With transition-state theory with Eckart tunneling on PBE0-D3(BJ)//ωB97X-D3(BJ), we obtain for the gas-phase ligand exchange Ti(N(CH3)2)3Cp + Zn(C2H5)2 → Ti(N(CH3)2)2(C2H5)Cp + Zn(N(CH3)2)(C2H5) (remark: not checked against measurements; part of the path wasn't followed, so the barrier may be higher) a log10 of the high-pressure-limit rate constant (cm³ molecule⁻¹ s⁻¹) at 100 °C of -28.8, a log10 of the high-pressure-limit rate constant (cm³ molecule⁻¹ s⁻¹) at 200 °C of -26.5, a log10 of the high-pressure-limit rate constant (cm³ molecule⁻¹ s⁻¹) at 300 °C of -24.9 and a log10 of the high-pressure-limit rate constant (cm³ molecule⁻¹ s⁻¹) at 400 °C of -23.7.
Calculations on the gas-phase ligand exchange MoCp2Cl2 + Si2H6 → MoHCp2Cl + SiH3SiH2Cl with transition-state theory with Eckart tunneling on PBE0-D3(BJ)//ωB97X-D3(BJ) (remark: not checked against measurements) yield a log10 of the high-pressure-limit rate constant (cm³ molecule⁻¹ s⁻¹) at 100 °C of -33.3, a log10 of the high-pressure-limit rate constant (cm³ molecule⁻¹ s⁻¹) at 200 °C of -29.5, a log10 of the high-pressure-limit rate constant (cm³ molecule⁻¹ s⁻¹) at 300 °C of -27.0 and a log10 of the high-pressure-limit rate constant (cm³ molecule⁻¹ s⁻¹) at 400 °C of -25.2.
Calculations on the homogeneous gas-phase protolytic reaction between SiBr(OH)3 and H2O producing Si(OH)4 and HBr with transition-state theory with Eckart tunneling on PW6B95-D3(BJ)//ωB97X-D3(BJ) (remark: the same calculation in ωB97M-V missed its lab check on rates) yield a log10 of the high-pressure-limit rate constant (cm³ molecule⁻¹ s⁻¹) at 100 °C of -21.1, a log10 of the high-pressure-limit rate constant (cm³ molecule⁻¹ s⁻¹) at 200 °C of -19.7, a log10 of the high-pressure-limit rate constant (cm³ molecule⁻¹ s⁻¹) at 300 °C of -18.7 and a log10 of the high-pressure-limit rate constant (cm³ molecule⁻¹ s⁻¹) at 400 °C of -18.0.
With transition-state theory with Eckart tunneling on PW6B95-D3(BJ)//ωB97X-D3(BJ), we obtain for the addition reaction RuOF4 + SiH2Cl2 → Ru(SiH2ClO)ClF4 in the gas phase (remark: not checked against measurements; spin-contaminated; part of the path wasn't followed, so the barrier may be higher; needs a change of spin, so may be far slower; may be far slower at low pressure; a path in another spin may be far faster) a log10 k_HPL (singlet pathway, T = 100 °C, k in cm³/molecule/s) of -32.8, a log10 k_HPL (singlet pathway, T = 200 °C, k in cm³/molecule/s) of -28.9, a log10 k_HPL (singlet pathway, T = 300 °C, k in cm³/molecule/s) of -26.4 and a log10 k_HPL (singlet pathway, T = 400 °C, k in cm³/molecule/s) of -24.5.
With transition-state theory with Eckart tunneling on PBE0-D3(BJ)//ωB97X-D3(BJ), we obtain for the homogeneous gas-phase protolytic reaction between RuHCl3 and H2 producing RuH2Cl2 and HCl (remark: the same calculation in ωB97M-V missed its lab check on rates; a ground state's spin is unsure; needs a change of spin, so may be far slower; a path in another spin may be far faster) a log10 k_HPL (singlet pathway, T = 100 °C, k in cm³/molecule/s) of -19.5, a log10 k_HPL (singlet pathway, T = 200 °C, k in cm³/molecule/s) of -17.7, a log10 k_HPL (singlet pathway, T = 300 °C, k in cm³/molecule/s) of -16.5 and a log10 k_HPL (singlet pathway, T = 400 °C, k in cm³/molecule/s) of -15.7.
Calculations on the gas-phase ligand exchange Rh(EtCp)(CO)2 + Al(CH3)3 → Rh(CH3)(CO)2 + Al(EtCp)(CH3)2 with transition-state theory with Eckart tunneling on PW6B95-D3(BJ)//ωB97X-D3(BJ) (remark: not checked against measurements; one step's saddle wasn't found in DFT) yield a log10 of the high-pressure-limit rate constant (cm³ molecule⁻¹ s⁻¹) at 100 °C of -28.9, a log10 of the high-pressure-limit rate constant (cm³ molecule⁻¹ s⁻¹) at 200 °C of -24.9, a log10 of the high-pressure-limit rate constant (cm³ molecule⁻¹ s⁻¹) at 300 °C of -23.1 and a log10 of the high-pressure-limit rate constant (cm³ molecule⁻¹ s⁻¹) at 400 °C of -22.0.
With transition-state theory with Eckart tunneling on PW6B95-D3(BJ)//ωB97X-D3(BJ) (ωB97X-V for some structures), we obtain for WOF4 + SiHCl3 → WO(SiCl3)F3 + HF (silylation, gas phase) (remark: not checked against measurements) a log10 of the high-pressure-limit rate constant (cm³ molecule⁻¹ s⁻¹) at 100 °C of -42.7, a log10 of the high-pressure-limit rate constant (cm³ molecule⁻¹ s⁻¹) at 200 °C of -36.8, a log10 of the high-pressure-limit rate constant (cm³ molecule⁻¹ s⁻¹) at 300 °C of -33.0 and a log10 of the high-pressure-limit rate constant (cm³ molecule⁻¹ s⁻¹) at 400 °C of -30.2.
With transition-state theory with Eckart tunneling on r2SCAN-D4//ωB97X-D3(BJ), we obtain for the gas-phase addition WOCl4 + HBr → W(OH)BrCl4 (remark: not checked against measurements; may be far slower at low pressure) a log10 of the high-pressure-limit rate constant (cm³ molecule⁻¹ s⁻¹) at 100 °C of -22.8, a log10 of the high-pressure-limit rate constant (cm³ molecule⁻¹ s⁻¹) at 200 °C of -20.9, a log10 of the high-pressure-limit rate constant (cm³ molecule⁻¹ s⁻¹) at 300 °C of -19.5 and a log10 of the high-pressure-limit rate constant (cm³ molecule⁻¹ s⁻¹) at 400 °C of -18.6.